Formula; Space group; Functional; Result
NiPSiZr; P4/nmm; r²SCAN; "magnetisation 0.065 T; spin polarisation at Fermi level -69 %"
C13H14Cl2N4OZn; P2/c; r²SCAN+rVV10; volume 10.1 Å³/atom
Cu2PtO4; C2/m; r²SCAN; "elastic constant (C44) 26.0 GPa; elastic constant (C55) 78.4 GPa; elastic constant (C66) 43.0 GPa; elastic constant (C15) -56.5 GPa; elastic constant (C25) -16.0 GPa; elastic constant (C35) -2.4 GPa"
natrolite (Na2Al2Si3O10·2H2O); -; r²SCAN; "mean Bader basin volume (Na) 8.7 Å³; mean Bader basin volume (Al) 3.5 Å³; mean Bader basin volume (H) 2.2 Å³; mean Bader basin volume (Si) 2.7 Å³; mean Bader basin volume (O) 18.6 Å³"
Pt5Rh2; C2/m; r²SCAN + spin-orbit coupling; "magnetic anisotropy constant 3.82 MJ/m³; magnetic anisotropy energy 1.2 meV per magnetic atom; magnetic anisotropy field 22 T; magnetic hardness parameter 5.10; bound on the energy product 37 kJ/m³; spin magnetisation 0.43 T"
C4H14F5N2Sc; Ibam; r²SCAN+rVV10; "elastic constant (C44) 19.6 GPa; elastic constant (C55) 10.8 GPa; elastic constant (C66) 16.3 GPa"
Sr2Au4In3Al; P-4m2; r²SCAN; "electrons per atom (filled shells, Al 3p) 2.4; band centre from the Fermi level (filled shells, Al 3p) -2.85 eV"
Ga9Mg3Rh2; Immm; r²SCAN; "colour CIELAB (L*) 82; colour CIELAB (a*) 1; colour CIELAB (b*) 1; colour CIELAB (C*) 1"